Computed values

Compound; Space group; Theory; 450 nm reflectance [%]; 550 nm reflectance [%]; 633 nm reflectance [%]; 650 nm reflectance [%]
BaAu₆Sn₂; P4/mmm; r2SCAN; 66; 65; 61; 58
Sr₂SnSb₄; P4̄m2; r²SCAN+rVV10; 43; 31; 35; 36
MgTa₄Pt₅; P4/mmm; r2SCAN; 56; 59; 63; 64
Er₅Ni₂Te₂; Cmcm; r2SCAN; 37; 41; 41; 43